Calculated properties

We ran r²SCAN on an AuTa gate electrode on HfO₂ (remark: a learned potential made the glass; this method failed a lab check: effective work function on HfO₂) and found that its effective workfunction Φ_eff is 4.11 eV. When a Mo₃Au gate electrode on SiO₂ is calculated with r²SCAN (remark: a learned potential made the glass), the effective workfunction Φ_eff is 4.23 eV, the workfunction of the detached gate metal is 4.38 eV and the unrelaxed Wad is 0.632 J/m2. When Ir3Rh on amorphous SiO2 is calculated with r²SCAN (remark: a learned potential made the glass), the effective workfunction Φ_eff is 4.82 eV, the workfunction of the detached gate metal is 4.98 eV and the unrelaxed Wad is 0.605 J/m2. When a Lu₃Hf gate electrode on ZrO₂ is calculated with r²SCAN (remark: a learned potential made the glass; this method failed a lab check: effective work function on HfO₂), the effective workfunction Φ_eff is 3.58 eV. We ran r²SCAN on Cu3Sc on amorphous HfO2 (remark: a learned potential made the glass; this method failed a lab check: effective work function on HfO₂) and found that its effective workfunction Φ_eff is 3.59 eV. We ran r²SCAN on Al3Cu on amorphous Al2O3 (remark: a learned potential made the glass; this method failed a lab check: effective work function on HfO₂) and found that its effective workfunction Φ_eff is 3.59 eV. When a CaRu gate electrode on Al₂O₃ is calculated with r²SCAN (remark: a learned potential made the glass; this method failed a lab check: effective work function on HfO₂), the effective workfunction Φ_eff is 3.29 eV. When a Ti₃Zr gate electrode on HfO₂ is calculated with r²SCAN (remark: a learned potential made the glass; this method failed a lab check: effective work function on HfO₂), the effective workfunction Φ_eff is 3.57 eV. When Hf3Nb on amorphous HfO2 is calculated with r²SCAN (remark: a learned potential made the glass; this method failed a lab check: effective work function on HfO₂), the effective workfunction Φ_eff is 3.57 eV. When a MoRe gate electrode on SiO₂ is calculated with r²SCAN (remark: a learned potential made the glass), the effective workfunction Φ_eff is 4.18 eV, the workfunction of the detached gate metal is 4.01 eV and the unrelaxed Wad is 2.01 J/m2. We ran r²SCAN on a CrRu gate electrode on Al₂O₃ (remark: a learned potential made the glass; this method failed a lab check: effective work function on HfO₂) and found that its effective workfunction Φ_eff is 4.23 eV. When a Pd₃Ti gate electrode on SiO₂ is calculated with r²SCAN (remark: a learned potential made the glass), the effective workfunction Φ_eff is 4.43 eV, the workfunction of the detached gate metal is 4.49 eV and the unrelaxed Wad is 0.596 J/m2. We ran r²SCAN on an Y₃Co gate electrode on SiO₂ (remark: a learned potential made the glass) and found that its effective workfunction Φ_eff is 3.21 eV and its workfunction of the detached gate metal is 2.86 eV. We ran r²SCAN on an Al₃Ru gate electrode on SiO₂ (remark: a learned potential made the glass) and found that its effective workfunction Φ_eff is 3.88 eV, its workfunction of the detached gate metal is 4.12 eV and its unrelaxed Wad is 0.717 J/m2. When a Ta₃Lu gate electrode on Al₂O₃ is calculated with r²SCAN (remark: a learned potential made the glass; this method failed a lab check: effective work function on HfO₂), the effective workfunction Φ_eff is 3.48 eV. When a Mo₃Nb gate electrode on SiO₂ is calculated with r²SCAN (remark: a learned potential made the glass), the effective workfunction Φ_eff is 4.08 eV, the workfunction of the detached gate metal is 3.98 eV and the unrelaxed Wad is 1.98 J/m2.